When an O atom (bonded to 1 In and 3 Ga; 2.94 Å from the defect) at an O vacancy holding one H (charge -1; as H on metal; the missing O was bonded to 1 In and 2 Ga; nearest metals In at 1.8 Å, Ga at 1.8 Å, Ga at 2.4 Å, Ga at 3.2 Å and Ga at 3.3 Å) in amorphous indium gallium zinc oxide with an atomic ratio of In:Ga:Zn = 1:4:1 is calculated with LAK on r²SCAN geometries (remark: such values missed their lab check; a learned potential made the glass; metals trap two of the electrons, and in HSE06 such forms are almost never as stable as charge +1), the ¹⁷O quadrupole coupling C_Q (eQV_zz/h) is 3.80 MHz.
When an O atom (bonded to 2 In and 2 Zn; to 1 In and 2 Zn without the defect; 3.51 Å from the defect) at interstitial H (charge -1; as a hydroxyl; nearest metals Zn at 2.5 Å, Zn at 2.7 Å, In at 2.7 Å, In at 3.0 Å and In at 3.0 Å) in amorphous InZnO_x (In/Zn = 2/1) is calculated with LAK on r²SCAN geometries (remark: such values missed their lab check; a learned potential made the glass; the structure isn't a minimum in HSE06; it may ionize in a larger cell; metals trap two of the electrons, and in HSE06 such forms are almost never as stable as charge +1; includes a lasting rearrangement of the glass), the ¹⁷O quadrupole coupling C_Q (eQV_zz/h) is 3.84 MHz.
We ran DFT-r2SCAN on an O atom (bonded to 4 In; 3.86 Å from the defect) at interstitial H (charge -1; as a hydroxyl; nearest metals In at 2.5 Å, In at 2.5 Å, In at 2.6 Å, In at 2.8 Å and In at 3.2 Å) in amorphous In-Ga oxide (In:Ga = 3:1) (remark: such values missed their lab check; a learned potential made the glass; metals trap two of the electrons, and in HSE06 such forms are almost never as stable as charge +1; includes a lasting rearrangement of the glass) and found that its ¹⁷O quadrupole coupling C_Q (eQV_zz/h) is 1.40 MHz and its asymmetry parameter η of the electric field gradient tensor is 0.68.
When an O atom (bonded to 1 In and 3 Zn; 2.32 Å from the defect) at an O vacancy with one H 2.7 Å away (charge -1; as H on metal; the missing O was bonded to 1 In and 3 Zn; the metals nearest to the vacant site are In at 1.4 Å, Zn at 2.2 Å, Zn at 2.4 Å, Zn at 3.0 Å and In at 3.2 Å) in amorphous-phase InGaZnO4 is calculated with HSE06 on r²SCAN geometries (remark: such values missed their lab check; a learned potential made the glass; metals trap two of the electrons, and in HSE06 such forms are almost never as stable as charge +1; includes a lasting rearrangement of the glass), the ¹⁷O quadrupole coupling C_Q (eQV_zz/h) is -2.69 MHz.
We ran DFT-r2SCAN on an O atom (bonded to 3 Ga; 3.35 Å from the defect) at an O vacancy holding one H (charge +1; as H on metal; the missing O was bonded to 3 Ga; nearest metals Ga at 1.9 Å, Ga at 2.0 Å, Ga at 2.4 Å, Ga at 2.8 Å and Ga at 3.6 Å) in amorphous Ga2O3 (remark: such values missed their lab check; a learned potential made the glass) and found that its ¹⁷O quadrupole coupling C_Q (eQV_zz/h) is 5.80 MHz and its asymmetry parameter η of the electric field gradient tensor is 0.53.
When an O atom (bonded to 1 Ga and 2 Zn; 3.26 Å from the defect) at an O vacancy with one H 2.5 Å away (charge -1; as H on metal; the missing O was bonded to 1 Ga and 3 Zn; the metals nearest to the vacant site are Ga at 1.6 Å, Zn at 1.6 Å, Zn at 1.7 Å, Zn at 2.5 Å and Ga at 3.2 Å) in amorphous Ga-Zn oxide (Ga:Zn = 1:5) is calculated with DFT-r2SCAN (remark: such values missed their lab check; a learned potential made the glass; metals trap two of the electrons, and in HSE06 such forms are almost never as stable as charge +1), the ¹⁷O quadrupole coupling C_Q (eQV_zz/h) is 4.65 MHz and the asymmetry parameter η of the electric field gradient tensor is 0.57.
When an O atom (bonded to 2 Ga and 1 Zn; 2.23 Å from the defect) at interstitial H (charge +1; as a hydroxyl; nearest metals Ga at 2.4 Å, Zn at 2.7 Å, In at 2.7 Å, Ga at 2.8 Å and In at 3.2 Å) in amorphous indium gallium zinc oxide with an atomic ratio of In:Ga:Zn = 3:2:1 is calculated with DFT-r2SCAN (remark: such values missed their lab check; a learned potential made the glass), the ¹⁷O quadrupole coupling C_Q (eQV_zz/h) is 5.93 MHz and the asymmetry parameter η of the electric field gradient tensor is 0.18.
We ran LAK on r²SCAN geometries on an O atom (bonded to 1 In, 1 Ga and 2 Zn; 2.59 Å from the defect) at an O vacancy with one H 3.2 Å away (charge -1; as H on metal; the missing O was bonded to 1 In, 1 Ga and 1 Zn; the metals nearest to the vacant site are In at 1.7 Å, In at 2.0 Å, In at 2.3 Å, Zn at 2.3 Å and Zn at 3.7 Å) in amorphous indium gallium zinc oxide with an atomic ratio of In:Ga:Zn = 5:1:6 (remark: such values missed their lab check; a learned potential made the glass; the structure isn't a minimum in HSE06; metals trap two of the electrons, and in HSE06 such forms are almost never as stable as charge +1; the sign means little, as η is near 1) and found that its ¹⁷O quadrupole coupling C_Q (eQV_zz/h) is 2.54 MHz.
We ran LAK on r²SCAN geometries on an O atom (bonded to 1 In and 2 Ga; 2.69 Å from the defect) at an O vacancy (charge +2; the missing O was bonded to 1 In, 1 Ga and 2 Zn; nearest metals Ga at 2.5 Å, In at 2.6 Å, Zn at 2.6 Å, Zn at 3.4 Å and Ga at 3.5 Å) in amorphous indium gallium zinc oxide with an atomic ratio of In:Ga:Zn = 1:2:1 (remark: such values missed their lab check; a learned potential made the glass) and found that its ¹⁷O quadrupole coupling C_Q (eQV_zz/h) is 4.24 MHz.
When an O atom (neighbours Ga at 1.93 Å (which has 4 O), Ga at 1.94 Å (4 O), Zn at 2.03 Å (4 O), Ga at 2.09 Å (5 O); 3.52 Å from the defect) at an O vacancy holding one H (charge +1; as H on metal; the missing O was bonded to 3 Ga; nearest metals Ga at 1.6 Å, Ga at 2.7 Å, Ga at 3.2 Å, Ga at 3.4 Å and Zn at 3.4 Å) in amorphous GaZnO_x (Ga/Zn = 2/1) is calculated with DFT-r2SCAN (remark: such values missed their lab check; a learned potential made the glass; the sign means little, as η is near 1), the ¹⁷O quadrupole coupling C_Q (eQV_zz/h) is -4.43 MHz and the asymmetry parameter η of the electric field gradient tensor is 0.96.
We ran DFT-r2SCAN on an O atom (bonded to 1 In and 2 Ga; to 1 In and 3 Ga without the defect; 3.65 Å from the defect) at interstitial H (charge -1; as a hydroxyl; nearest metals Ga at 2.3 Å, Zn at 2.5 Å, In at 2.6 Å, Ga at 3.1 Å and In at 3.1 Å) in amorphous indium gallium zinc oxide with an atomic ratio of In:Ga:Zn = 2:3:1 (remark: such values missed their lab check; a learned potential made the glass; metals trap two of the electrons, and in HSE06 such forms are almost never as stable as charge +1; includes a lasting rearrangement of the glass) and found that its ¹⁷O quadrupole coupling C_Q (eQV_zz/h) is 5.80 MHz and its asymmetry parameter η of the electric field gradient tensor is 0.11.
When an O atom (bonded to 2 In and 2 Ga at 1.89 to 2.39 Å) in amorphous In-Ga oxide (In:Ga = 1:2) (defect-free, quenched sample 5) is calculated with DFT-r2SCAN (remark: such values missed their lab check; a learned potential made the glass), the ¹⁷O quadrupole coupling C_Q (eQV_zz/h) is -2.24 MHz and the asymmetry parameter η of the electric field gradient tensor is 0.41.